- Ruddlesden-Popper Sr2TiO4, stress-free, space group I4/mmm, the ideal Ruddlesden-Popper cell's axes a ≤ b: DFT-PBEsol (remark: not checked against measurements) mean interoctahedral B–X–B bond angle 180.0 degrees
- amorphous In-Ga-Zn-O (In:Ga:Zn = 2:1:1), In atom (neighbours O at 2.09, 2.10, 2.16, 2.18 and 2.25 Å; nearest metal In at 3.09 Å; 2.19 Å from the defect) at an O vacancy (charge +2; the missing O was bonded to 2 In and 1 Ga; nearest metals In at 2.2 Å, Ga at 2.9 Å, Zn at 3.2 Å, In at 3.4 Å and Ga at 3.8 Å): LAK on r2SCAN geometries (remark: such values missed their lab check, which had only other elements; a learned potential made the glass) QCC C_Q for In-115 273 MHz, quadrupolar asymmetry parameter ηQ 0.21
- Al/Co-terminated CoAl(110): Al(Me-amd)(CH3)2* -> Al(CH3)2* + Me-amd*, Me-amd: N,N'-dimethylacetamidinate: optB88-vdW//rev-vdW-DF2 (remark: this method puts whole depositions too far uphill; a bond is so stretched that an adsorbate may be little more than its pieces) reaction energy for separately adsorbed reactants and products 0.09 eV
- interstitial Cl in amorphous In-Ga oxide (In:Ga = 2:1), at a site where it rests at charge -1 as a chloride ion, with Cl bonded to In at 2.47 Å, Ga at 2.70 Å, In at 2.83 Å, Fermi level at the conduction band minimum, against ½Cl2: hybrid DFT (HSE06) (remark: a learned potential made the glass; not checked against measurements; one site in one model; includes a lasting rearrangement of the glass) defect formation energy E^f[X^q] for q = -1 -0.24 eV
- cubic Al (Fm-3m, no. 225), (111) biaxial tension, equal in-plane strains, zero out-of-plane normal stress: DFT (r2SCAN) through-thickness strain at 12% equibiaxial strain -8.7 %, through-thickness strain at 13% equibiaxial strain -9.5 %, through-thickness strain at 14% equibiaxial strain -10.4 %
- amorphous SiO2 with 4.1 OH nm⁻² after the reaction O-H* + MoOCl4 → O-MoOCl3* + HCl, H2 adsorbed, surface cell area 1.45 nm²: r2SCAN+rVV10 (remark: one patch of a glass that a learned potential made; the slab has a lower form) difference in cell dipole moment, after minus before adsorption (positive if its positive end points outward) 0.01 e Å, ZPE correction to the adsorption energy 0.03 eV, harmonic-limit adsorption entropy at 250 °C, 1 bar -44 J/(mol K)
- reaction Co(acac)3(g) + 1/2 H2(g) + 2 SiH4(g) → CoSi2(s) + 2 CH2CO(g) + 5 C2H4(g) + CO(g) + 3 H2O(g), acac: acetylacetonate: ωB97M-V with measured sublimation enthalpies and rev-vdW-DF2's formation energy of the solid (remark: this method missed its lab check) ΔH_rxn(298 K) 3.10 eV
- single Au adatom on Au(111) under 1.5% biaxial compressive strain: transition-state theory on r2SCAN+rVV10 (remark: not checked against measurements; only a scale, as the barrier is under 3 kT) hopping rate per path in the easiest direction at 250 °C 1.3e+11 s⁻¹, hopping rate per path in the easiest direction at 400 °C 2.2e+11 s⁻¹
- CsCl-type ZnRh: RPBE (remark: not checked against measurements) SF, summed over both spins 40.3 Å⁻², Fermi velocity averaged over the Fermi surface 7.09 ×10⁵ m/s, electronic density of states at the Fermi energy, N(EF) 0.551 states/(eV atom)
- 4H-SiC (P63mc, no. 186), O incorporated on the C sublattice (OC), 4H polytype, charge +2, on the C site with 4 Si at 1.88 to 1.90 Å, atom: C with 4 Si at 1.84 to 1.93 Å, 3.1 Å from the defect: DFT (r2SCAN) QTAIM atomic charge of C in the ground state -2.73 e, change in C Bader charge relative to the perfect crystal 0.00 e
- khatyrkite (Al2Cu), Si incorporated on the Cu sublattice (SiCu): DFT-PBEsol (remark: not checked against measurements) ΔEf at a hydrostatic volume change ΔV/V0 = -1.5% 44 meV, ΔEf at a hydrostatic volume change ΔV/V0 = +1.5% -42 meV, strain-induced change in formation energy, (001) biaxial strain of -2% 76 meV, strain-induced change in formation energy, (001) biaxial strain of +2% -9 meV, ΔE^f (σ ∥ [100], ε = -1%) 8 meV, ΔE^f (σ ∥ [100], ε = +1%) 2 meV
- zincblende AlP, Si incorporated on the P sublattice (SiP), charge -1, defect conc. 1E20 cm-3, w/o free-carrier scattering: r2SCAN + T-matrix and Boltzmann transport (remark: this method missed its lab check on dopants that give free carriers; the defect's scattering is probably a little low; the change in the bonds probably reaches beyond the atoms calculated) lattice thermal conductivity κL at 300 K including only the force-constant perturbation of the defect 88.8 W m⁻¹ K⁻¹
- wz-ZnO with Ga and compensating vacancies on 8.33% and 4.17% of the cation lattice sites, respectively, zero stress, one Zn42Ga4O48 special quasirandom structure (SQS): hybrid DFT (HSE06) (remark: this method missed its lab check) calculated energy band gap (counting any defect levels) 2.26 eV
- Ca and Ge co-doped wurtzite GaN (25% and 25% of cation sites, respectively), zero stress, one Ga24Ca12Ge12N48 special quasirandom structure (SQS): DFT (r2SCAN) (remark: not checked against measurements) √(C33^D/ρ) 7.03 km/s
- F-covered amorphous Al2O3 (7.2 F atoms/nm²), reaction AlI2* + F* + SiI4(g) → AlI3* + SiFI3(g) at a top Al atom (originally bonded to 2 O and 2 F), 1.11 nm² supercell: ωB97M-V//r2SCAN+rVV10 (remark: not checked against measurements; a state may be metastable; one patch of a glass that a learned potential made; the surface is metastable, as it has a lower form) energy change on ligand uptake 0.71 eV
- the gas-phase reaction Al(C2H5)2(MeCp) → AlH(C2H5)(MeCp) + C2H4: r2SCAN-D4//PBE0-D3(BJ) (remark: the same calculation in ωB97M-V missed its lab check on main-group barriers) single-step activation enthalpy at 298 K 141.0 kJ/mol
- gaseous Si(NMe2)2(OiPr), name: bis(dimethylamido)(isopropoxo)silicon: ωB97X-D3(BJ) Hirshfeld partial charge on silicon 0.34 e, least positive Hirshfeld partial charge on a dimethylamido (NMe2) ligand -0.11 e, maximum Hirshfeld group charge q(NMe2) of an individual dimethylamido ligand -0.08 e, total Hirshfeld charge of the OCH(CH₃)₂ fragment -0.15 e, Hirshfeld Nα − Nβ for the Si atom 0.66, minimum Hirshfeld fragment spin population ρs among the NMe₂ ligands 0.11
- Ba-substituted m-phase ZrO2 (P21/c) with a Ba cation fraction of 3.12% and a compensating O-vacancy fraction of 1.56%, polar-phase (001) in-plane lattice, ε∥ = +1%, this phase in its lowest-energy epitaxial orientation, single quasirandom Zr31BaO63 supercell: r2SCAN+rVV10 (remark: not checked against measurements) mean static k value at fixed strain 20.9, static permittivity normal to the film at fixed strain, with its long axis along the film's normal and its twofold axis in the film's plane 17.5, average high-frequency dielectric constant ε∞ 4.90, minimum principal value of the static relative permittivity tensor at fixed strain 17.1, intermediate principal clamped static permittivity ε^S 22.8, largest principal static dielectric constant at fixed strain 23.0
- Ga-doped wurtzite Al0.75Sc0.25N with Ga on 8.33% of cation sites, (0001) thin film, in-plane biaxial strain +3%, one Al32Sc12Ga4N48 quasirandom supercell, homogeneous ferroelectric switching along the path through the planar h-BN-like configuration: DFT-PBEsol Ps along c (ΔP/2) 96.0 μC/cm²
- substitutional N at the O site in a-InGaZnO with In:Ga:Zn = 1:1:4, oxygen site, original nearest neighbors: Ga 1.82 Å, Zn 1.90 Å, Zn 1.94 Å: DFT (r2SCAN) (remark: a learned potential made the glass; not checked against measurements, and a related check on crystals missed; one site in one model) transition level (+1/-1) above Ev 0.68 eV
- the gas-phase dissociative ionization e⁻ + SiMe2(NHMe) → SiMe2 + NHMe⁺ (rearranged) + 2 e⁻: CCSD(T)//ωB97X-D3(BJ) (remark: not checked against measurements) thermochemical threshold at 0 K 9.10 eV
- formation of [Hf(C2H5NO2)(OH)2(H2O)3]²⁺ from [Hf(OH)2(H2O)6]²⁺ and C2H5NO2 with release of 3 H2O in aqueous solution, ligand, in any protonation state: glycinate: ωB97M-V/SMD//B3LYP-D4 with 12 explicit outer waters (remark: not checked against measurements, and ωB97M-V/SMD's mean absolute error on binding constants is 1.8 log units) common logarithm of the reaction equilibrium constant at 25 °C 5.0, ΔG°_rxn(25 °C) -28.3 kJ/mol
- gas-phase dissociative ionization e⁻ + GeMeCl → GeCl⁺ + CH3 + 2 e⁻: ωB97M-V//ωB97X-D3(BJ) (remark: not checked against measurements) thermochemical threshold at 0 K 10.02 eV
- amorphous In-Ga-Zn-O (In:Ga:Zn = 4:2:3), O atom (bonded to 1 In and 2 Ga; 3.79 Å from the defect) at an O vacancy holding one H (charge -1; as H on metal; the missing O was bonded to 2 In and 1 Zn; nearest metals In at 1.7 Å, In at 2.1 Å, Zn at 2.1 Å, In at 3.4 Å and In at 3.5 Å): DFT (r2SCAN) (remark: not checked against measurements; a learned potential made the glass; metals trap two of the electrons, and in HSE06 such forms are almost never as stable as charge +1; without the cell's charged background, about 0.2 eV higher per unit of positive charge; with the core hole its sign may differ) initial-state O 1s core-level binding energy shift relative to the O average in the defect-free film 0.45 eV, initial-state contribution to the O 1s binding energy shift, referenced to the same atom with no defect present -0.35 eV
- (001) face of silicon (2×1 structure, rest of the surface covered with H), band of the rock of GeH3 bonded to Ge (4 modes per cell) at the reacting site after the step Ge2H6(g) → GeH3* + GeH3* (at the two atoms of one dimer (bare Ge and bare Ge)), 2.4 nm² surface cell: r2SCAN+rVV10 (remark: the product may have lower forms) intensity-weighted harmonic frequency ΣI_iω_i/ΣI_i 455 cm-1, harmonic wavenumber ν̃ of the deuterated analogue (D instead of H) 334 cm-1
- low-k organosilicate glass (SiCOH) with a 2:3 CH3:Si ratio (Si27C18O45H54 supercell), reaction Si-CH3 + H2S → Si-SH + CH4 of one molecule with one Si-CH3 bond, attack at the Si of one SiO3C1 unit, 1.84 Å bond taken as typical, leaving C attached to 3 H and 1 Si at 111°, 111° and 111° to this bond: r2SCAN+rVV10 (remark: barely checked against measurements; the glass is a bond-switching model; probably about 0.2 eV too low, to judge by coupled cluster on molecules) saddle-point energy (isolated molecule + pristine glass taken as zero) 2.22 eV, ΔE‡ relative to the molecule's lowest minimum beside the bond 2.35 eV
- dissociative ionization of gaseous WH6 into WH5 + H⁺ + 2 e⁻ by electron impact: r2SCAN-D4//ωB97X-D3(BJ) (remark: not checked against measurements) thermochemical threshold at 0 K 16.32 eV
- Si substituting for Hf at the 180° domain wall on (010) in ferroelectric orthorhombic (Pca2_1) Hf0.5Zr0.5O2, with the tetragonal pattern kept and the polar layers in register, cations ordered in planes that alternate along c, at +1% biaxial strain across the polar axis, charge 0, defect at (0, 0, 0) of the non-polar parent's cell, one defect per 53 Å² of wall: HSE06 on r2SCAN+rVV10 geometries (remark: not checked against measurements; the defect partly reverses its neighbours) unsigned energy difference of the defect between the two domains 0.000 eV
- polar orthorhombic (Pca2_1) Hf0.5Zr0.5O2, La on 6.25% of cation sites, Ti on 3.12% of cation sites, compensating O vacancies on 1.56% of O sites, zero stress, one Zr15Hf14La2TiO63 special quasirandom structure (SQS): r2SCAN+rVV10 (remark: not checked against measurements) average high-frequency dielectric constant ε∞ 4.93
- Y-substituted anatase TiO2 with 4 Y on the Ti sublattice and 2 vacancies on the O sublattice per 8 f.u., most stable ordering identified (C2/c), optimized at zero stress: HSE06 on r2SCAN+rVV10 geometries (remark: not checked against measurements; the anatase cell is probably only metastable; the anatase cell is partly reconstructed) calculated energy band gap 5.74 eV
- one Y atom on free-standing pristine graphene, where it lands: r2SCAN+rVV10 (remark: the spin state depends on the k-mesh) site-projected moment of Y (Hirshfeld scheme) 1.48 Bohr magnetons, net spin magnetization 2.98 Bohr magnetons
- neutral Sr atom interacting with a neutral Os atom in vacuum, lowest state identified, spin-unrestricted SCF: scalar-relativistic r2SCAN net number of unpaired spins at a separation of 0.8 Å 0.00, net number of unpaired spins at a separation of 0.9 Å 0.00, net number of unpaired spins at a separation of 1 Å 0.00, net number of unpaired spins at a separation of 1.1 Å 0.00, net number of unpaired spins at a separation of 1.2 Å 0.00, net number of unpaired spins at a separation of 1.3 Å 0.00